Computed values

| crystal | symmetry | method | calculated band gap [eV] | experiment |
|---|---|---|---|---|
| Sc2InN3 | No. 164 | rSCAN | 1.43 | - |
| tetragonal ZrO2 | - | HSE06 | 5.73 | band gap = 5.8 eV (tetragonal) |
| In2GaSbAs2 | No. 156 | PW91 | 0.00 | - |
| rock-salt NaBr | No. 225 | GW (G0W0 from PBE) | 6.62 | band gap = 7.7 eV (single crystal) |